When the band of the bend of CH bonded to two C and Ru (mixed with the C-C stretch of CH bonded to two C and Ru; the 4th highest in wavenumber of 5 such; 2 modes per cell) at the reacting site before the step O-Ru(C5H5)* + HCOOH → O-Ru(O2CH)* + CpH (earlier: RuCp2 binds at O-H and loses Cp as CpH) on SiO2(101) (α-cristobalite, 4.9 single silanols/nm²) (1.6 nm² cell) is calculated with r2SCAN+rVV10 (remark: such values missed their lab check in r2SCAN+rVV10), the harmonic band position averaged over modes with intensities as weights is 994 cm-1 and the vibrational wavenumber in the harmonic approximation with hydrogen exchanged for deuterium is 770 cm-1.